compound; case; theory; remark; energy required to form an Ir self-interstitial [eV]
Ir self-diffusion along the coincidence interface of Ir(111) with bcc Ta(110); 6:5 interface supercell, azimuthal rotation 19.5°, misfit strain of 0.8% and -1.3% taken up by Ta; RPBE; "the same calculation in r2SCAN missed its lab check; an idealized interface; metastable, as the host can rebuild around the defect; the defect probably lies lower away from the interface"; 2.68